Simulation summary

1. ZrCoNiSi₂ [I-4m2, #119], [001] axis strained by +2%, remaining dimensions unchanged: DFT (LDA) density of states within about 0.2 eV of the Fermi energy 0.689 states/eV per atom, spin polarization near the Fermi level 4.93 %, max. atomic spin moment ms 0.481 Bohr magnetons
2. ordered GeS₀.₅SeTe₀.₅ [P3m1, #156], using the Pt₂SSe₂Te cell parameters: DFT (LDA) (remark: doubtful: it relaxed to a cell whose proportions differ from the given one's by over 8%) density of states within about 0.2 eV of the Fermi energy 0.498 states/eV per atom
3. TaWSe₃Te [P3m1, #156], +3% biaxial strain in (0001), no Poisson relaxation: DFT-HSE06 density of states within about 0.2 eV of the Fermi energy 0.376 states/eV per atom
4. Ca₂HfVN₄ [P2/m, #10]: WC density of states within about 0.2 eV of the Fermi energy 0.387 states/eV per atom
5. Au₃Cd₂ [I4/mmm, #139]: DFT-r2SCAN density of states within about 0.2 eV of the Fermi energy 0.254 states/eV per atom
6. Ti₃PtB₄ [Pmmm, #47], using the V₃PtB₄ cell parameters: DFT-HSE06 density of states within about 0.2 eV of the Fermi energy 0.239 states/eV per atom
7. Sn2SSe2Te [P3m1]: rVV10 density of states within about 0.2 eV of the Fermi energy 0.302 states/eV per atom, Voigt–Reuss–Hill shear modulus 12.23 GPa, E_VRH 32.54 GPa, elastic stiffness constant C11 71.90 GPa, elastic stiffness constant C12 31.29 GPa, elastic stiffness constant C13 21.01 GPa
8. L12 ZrRh₃: DFT-r2SCAN density of states within about 0.2 eV of the Fermi energy 0.820 states/eV per atom, mean magnitude of the group velocity on the Fermi surface 4.670 10⁵ m/s, Drude plasma energy ħω_p averaged over directions 6.163 eV, ρ × λ (directional average) 7.294 10⁻¹⁶ Ω m²
9. SrPd₂Si₂ [I4/mmm, #139]: TPSS density of states within about 0.2 eV of the Fermi energy 0.577 states/eV per atom
10. CoSiN₂ [P6₃/mmc, #194], using the CoCN₂ cell parameters: SCAN density of states within about 0.2 eV of the Fermi energy 0.539 states/eV per atom
11. NbF₄ (niobium tetrafluoride) [I4/mmm, #139], +1% uniaxial strain parallel to [100]: rVV10 density of states within about 0.2 eV of the Fermi energy 0.645 states/eV per atom, E_strain 1.043 meV atom⁻¹, uniaxial normal stress (compression negative) 2.595 GPa
12. V₆PtCd [Pm-3, #200]: WC density of states within about 0.2 eV of the Fermi energy 1.423 states/eV per atom
13. TaZr2TiN4 [Pmm2]: MS2 density of states within about 0.2 eV of the Fermi energy 0.384 states/eV per atom
14. Ga₄N₃Sb [Pm, #6]: DFT (LDA) density of states within about 0.2 eV of the Fermi energy 0.185 states/eV per atom
15. WCoPt [Imm2, #44], +2% uniaxial strain parallel to [010]: OFR2 density of states within about 0.2 eV of the Fermi energy 0.781 states/eV per atom, mean magnitude of the group velocity on the Fermi surface 4.077 10⁵ m/s, E_strain 3.340 meV atom⁻¹, uniaxial normal stress (compression negative) 4.229 GPa
16. In₂AlGaN₃As [Cm, #8]: TPSS density of states within about 0.2 eV of the Fermi energy 0.116 states/eV per atom
17. CdAg [R-3m]: DFT (LDA) density of states within about 0.2 eV of the Fermi energy 0.276 states/eV per atom, Drude plasma energy ħω_p averaged over directions 8.824 eV, bare in-plane plasma frequency ωp,ab 8.782 eV, Drude ħω_p (c-axis component) 8.908 eV, ρ × λ (directional average) 9.175 10⁻¹⁶ Ω m², basal-plane ρλ 9.103 10⁻¹⁶ Ω m²
18. fluorite-type PtSn₂ [Fm-3m, #225], -1.2% (110) biaxial strain: SCAN density of states within about 0.2 eV of the Fermi energy 0.303 states/eV per atom, mean magnitude of the group velocity on the Fermi surface 8.938 10⁵ m/s
19. Tl4GeBi2S [I-42m]: DFT-HSE06 density of states within about 0.2 eV of the Fermi energy 0.104 states/eV per atom
20. MoPt₃ [Pm-3m, #221]: DFT (LDA) density of states within about 0.2 eV of the Fermi energy 1.530 states/eV per atom, mean magnitude of the group velocity on the Fermi surface 2.967 10⁵ m/s, max. atomic spin moment ms 0.067 Bohr magnetons
21. Zr₃Pt [Pm-3n, #223]: HSE03 (remark: doubtful: the average over energy may be far from the value at the Fermi level itself, and can even change the other way) density of states within about 0.2 eV of the Fermi energy 0.949 states/eV per atom
22. AlB2-type ZrB2 [P6/mmm]: DFT-r2SCAN density of states within about 0.2 eV of the Fermi energy 0.104 states/eV per atom, Drude plasma energy ħω_p averaged over directions 4.546 eV, bare in-plane plasma frequency ωp,ab 4.598 eV, Drude ħω_p (c-axis component) 4.441 eV, ρ × λ (directional average) 22.79 10⁻¹⁶ Ω m², basal-plane ρλ 22.24 10⁻¹⁶ Ω m²
23. rock-salt GaTe [Fm-3m], +2.25% biaxial strain in the (001) plane, other dimensions held: DFT-r2SCAN density of states within about 0.2 eV of the Fermi energy 0.430 states/eV per atom, mean magnitude of the group velocity on the Fermi surface 10.49 10⁵ m/s, E_strain 8.108 meV atom⁻¹, average in-plane stress (tensile positive) 2.391 GPa
24. SrAs₃ (strontium triarsenide) [C2/m, #12]: DFT-r2SCAN density of states within about 0.2 eV of the Fermi energy 0.056 states/eV per atom